Phosphorus substituting for silicon neighboring boron substituting for carbon (P_Si–B_C) in zinc-blende SiC (ground-state structure at each charge state q) was studied in HSE06 (remark: not checked against measurements), where its relaxation volume ΔV_rel of the +1 charge state, Fermi energy at the valence band edge equals 2.2 Å³, its relaxation volume in charge state +1 with the Fermi level at the conduction band minimum equals 1.8 Å³, its minimum dE_f/dε over defect orientations for biaxial tensile strain in the (001) plane, q = +1, EF at the VBM equals -65 meV/%, its largest (most positive) strain derivative of the formation energy among defect orientations, (001) biaxial tension, charge state +1, Fermi level at the valence band maximum equals 4 meV/%, its rate of change of the formation energy with uniaxial-stress tensile strain along [110], q = +1, Fermi energy at the valence band edge, lowest value over orientations equals -41 meV/% and its max. dE_f/dε over orientations (uniaxial stress ∥ [110], tensile ε > 0, q = +1, EF = E_VBM) equals 46 meV/%.
Pca21-phase HfO2 doped with 12.5% Gd and 6.25% Ce (cation-site basis) and containing 3.12% compensating O vacancies (O-site basis) (fully relaxed, single Hf26Gd4Ce2O62 SQS) was studied in r2SCAN+rVV10 (remark: not checked against measurements; the polar phase is strongly distorted), where its lattice parameter a equals 5.234 Å, its lattice parameter b equals 5.120 Å and its c equals 5.129 Å.
the first intermediate in the aqueous cleavage of the Si-O bond of Si(OH)3-OGa(OH)2(H2O) (a cluster model of a silicate of Ga) by water (3 further explicit waters, in pure water, associative path; at this point: adduct) was studied in ωB97M-V/SMD//B3LYP-D4, where its Wiberg bond index of the Si–O bond to the leaving group equals 0.52, its q_IAO(central Si) equals 1.89 e and its IAO charge on the leaving O equals -0.84 e.
The reaction [C8H17S]* + MoO2Cl2 → Cl* + [C8H17S]MoO2Cl at a full inhibitor layer of 1-octanethiol (bound by OctSH + OH* → C8H17S* + H2O; 4.5 per nm²), less one molecule per cell, on a-Al2O3 (7.2 OH/nm²) (1.11 nm² surface unit cell, gas-phase pressure of 10 Pa) was studied in transition-state theory on HSE06-D3(BJ)//r2SCAN+rVV10 (remark: not checked against measurements; from a constrained structure, not a true saddle; one patch of a glass that a learned potential made; the slab has a lower form; the true top may be higher; with estimated vibrations), where its log10 of the site-normalised net rate (s⁻¹) at 250 °C, parallel reactions not considered equals 2.6, its log10 of the site-normalised net rate (s⁻¹) at 400 °C, parallel reactions not considered equals 3.2 and its log10 of the site-normalised net rate (s⁻¹) at 550 °C, parallel reactions not considered equals 3.0.
CCCC adsorbed on Si-terminated C54-TiSi2(111) was studied in r2SCAN+rVV10//rev-vdW-DF2 (remark: the same calculation in rev-vdW-DF2 missed its lab check; the surface itself rearranges), where its E_form using CH4 gas and H2 gas as references equals 7.96 eV.
The reaction Mo(MeCp)(CO)2(NO) → O* + C8H7MoNO2* (Mo(MeCp)(CO)2(NO) = dicarbonyl(methylcyclopentadienyl)(nitrosyl)molybdenum) at a full inhibitor layer of aniline (bound by aniline → C6H6N* + ½ H2; 2.0 per nm²) on pristine W(110) (simulation cell cross-section 1.48 nm²) was studied in optB88-vdW//r2SCAN+rVV10 (remark: not checked against measurements), where its energy change of reaction from isolated reactants to adsorbed products equals -6.05 eV.
wurtzite GaN with 12.5% Zn on the cation sublattice compensated by V_N on 4.17% of N sites (fully relaxed, single Ga42Zn6N46 SQS) was studied in LDA (remark: the same calculation in r2SCAN+rVV10 missed its lab check), where its high-frequency dielectric constant perpendicular to the c axis equals 6.17 and its ion-clamped dielectric constant parallel to c equals 6.32.
Within r2SCAN, a Ga DB (As_2O back-bonded) near Al2O3/GaAs(001) with Ga termination (0.8 Å into the GaAs from interface 1, the upper cation-terminated (001) face of GaAs against Al2O3, total charge 0, reaction: Ga• + HF → Ga-F + H) (remark: one path at one site in one model; the released atom ends up bonded, not free; not checked against measurements) is found to have an energy at the top of the minimum-energy path relative to the unreacted neutral dangling bond and isolated HF of -0.14 eV and a reaction energy for infinitely separated reactants and products of 0.04 eV.
the gas-phase dissociative ionization e⁻ + CoCp(NH3) → Co(NH3) + Cp⁺ + 2 e⁻ was studied in ωB97M-V//ωB97X-D3(BJ) (remark: not checked against measurements; a ground state's spin is unsure), where its 0 K thermochemical limit for the reaction equals 11.81 eV.
the gas-phase reaction SnF4(CO) → SnF4 + CO was studied in r2SCAN-D4//PBE0-D3(BJ) (remark: not checked against measurements), where its BDE_298 equals 27.9 kJ mol⁻¹.
Within r2SCAN+rVV10, a C atom (in C2F3O2; bonded to 2 O and C) of reacted CF3COOH (split into C2F3O2 (on Zr) and H (on O)) on OH-terminated m-ZrO2(-111) (4.5 bridging OH nm⁻²) (adsorbed at an areal density of 0.75/nm²) (remark: other products may be lower) is found to have a shortest C–O bond length of 1.23 Å, a maximum C–O bond length of 1.26 Å, a r(C-C) of 1.55 Å and a height above the topmost non-hydrogen atom of the adsorbate-free surface of 1.2 Å.
Within r2SCAN on r2SCAN+rVV10 geometries, an O atom (in C5H8O2; bonded to C, and to Si of the surface; accepting an H bond from O) of reacted acetylacetone (enol) (turned into C6H11O2 (with CH3 from the slab, on Si)) on (101) surface of α-cristobalite SiO2 bearing 2.4 trimethylsiloxy and 2.4 OH groups per square nanometer (adsorbed at an areal density of 0.61/nm²) (remark: one of several forms of this termination; other products may be lower) is found to have a Bader effective charge of oxygen in the ground state of -1.40 e, a final-state partial charge on O from Bader analysis, including the charge of the core hole of -0.81 e and an adsorbate Bader electron gain in the core-hole state (overstates charge transfer) of 0.30.
Within PW6B95-D3(BJ)//ωB97X-D3(BJ), the gas-phase insertion GeH4 + SiCl2 → GeH3SiHCl2 (remark: the same calculation in ωB97M-V missed its lab check on activation energies) is found to have an activation enthalpy at 298 K relative to the separated reactants on the singlet surface of 74.7 kJ mol⁻¹.
Within r2SCAN, Zr at the Σ3 (111)[1-10] symmetric tilt grain boundary in bcc Mo (substituting on the most open Mo site, one solute atom per 0.69 nm²) (remark: this method missed its lab check) is found to have an energy change on moving the solute from a substitutional site in bulk Mo to the segregation site of -0.50 eV.
An In atom (neighbours O at 2.08, 2.17, 2.21, 2.23, 2.28 and 2.37 Å; nearest metal Zn at 3.11 Å; 6.29 Å from the defect) at an O vacancy holding one H (charge 0; as H on metal; the missing O was bonded to 3 Ga; nearest metals Ga at 1.9 Å, Ga at 1.9 Å, Ga at 2.5 Å, Ga at 3.3 Å and Ga at 3.3 Å) in amorphous In-Ga-Zn oxide (In:Ga:Zn = 1:3:2) was studied in LAK on r2SCAN geometries (remark: not checked against measurements; a learned potential made the glass; the isotropic part lacks core polarization; this form is never the stable one in HSE06), where its ¹¹⁵In Fermi contact hyperfine coupling equals 42.6 MHz, its ¹¹⁵In hyperfine interaction along the principal axis of weakest coupling equals 41.7 MHz, its ¹¹⁵In hyperfine coupling tensor principal component (intermediate in magnitude) equals 42.2 MHz and its ¹¹⁵In hyperfine coupling tensor principal component (largest in magnitude) equals 43.9 MHz.
the gas-phase conversion of SiH2I2 to SiH3SiH2I via silylation by Si2H6 with release of SiH3I was studied in r2SCAN-D4//ωB97X-D3(BJ) (remark: not checked against measurements), where its activation enthalpy at 298 K relative to the separated reactants on the singlet surface equals 201.3 kJ mol⁻¹.